With DFT (r2SCAN), we obtain for VMnRuGa (F-43m) a rigidity modulus of 76.8 GPa, an E of 200 GPa, a Poisson's ratio of 0.30, a ρ of 8.64 g/cc, a bulk modulus of 166 GPa and an AU of 2.0.
With DFT (r2SCAN), we obtain for orthorhombic CrNa₂RbH₆ (Pnnm) a mh* along b of 24 m_0.